Computed values

Q: What does anisotropic Eliashberg theory in r2SCAN give for hexagonal NdPt2B in P6222?
A: The superconducting temperature by anisotropic Eliashberg theory in r2SCAN is 0.0 K.

Task: estimate the anisotropic Eliashberg theory in r2SCAN result for ZrNb2C3 in P-3m1.
Answer: superconducting temperature by anisotropic Eliashberg theory in r2SCAN 8.4 K

Q: What does anisotropic Eliashberg theory in r2SCAN give for Zr4BN2 in C2/m?
A: The superconducting temperature by anisotropic Eliashberg theory in r2SCAN is 1.0 K.

Q: What does anisotropic Eliashberg theory in r2SCAN give for monoclinic Ba2CaGe2N2 in P21/m?
A: The superconducting temperature by anisotropic Eliashberg theory in r2SCAN is 0.0 K.

Task: estimate the anisotropic Eliashberg theory in r2SCAN result for Ca2Au7Al3 in P2/m.
Answer: superconducting temperature by anisotropic Eliashberg theory in r2SCAN 2.7 K

Task: estimate the anisotropic Eliashberg theory in r2SCAN result for orthorhombic ordered Hf0.125Zr0.875 in Immm.
Answer: superconducting temperature by anisotropic Eliashberg theory in r2SCAN 9.5 K

Q: What does anisotropic Eliashberg theory in r2SCAN give for tetragonal Ta7W5 in P4/mmm?
A: The superconducting temperature by anisotropic Eliashberg theory in r2SCAN is 1.9 K.

Q: What does anisotropic Eliashberg theory in r2SCAN give for tetragonal Ta3Si2 in P4/mbm?
A: The superconducting temperature by anisotropic Eliashberg theory in r2SCAN is 4.2 K.

Q: What does anisotropic Eliashberg theory in r2SCAN give for zeta-Ta4C3 in R-3m?
A: The superconducting temperature by anisotropic Eliashberg theory in r2SCAN is 0.0 K.

Q: What does anisotropic Eliashberg theory in r2SCAN give for monoclinic Ta5W11 in Pm?
A: The superconducting temperature by anisotropic Eliashberg theory in r2SCAN is 0.0 K.

Q: What does anisotropic Eliashberg theory in r2SCAN give for rhombohedral ScTiN2 in R-3m?
A: The superconducting temperature by anisotropic Eliashberg theory in r2SCAN is 2.1 K.

Task: estimate the anisotropic Eliashberg theory in r2SCAN result for monoclinic BiSc3Se2 in C2/c.
Answer: superconducting temperature by anisotropic Eliashberg theory in r2SCAN 1.8 K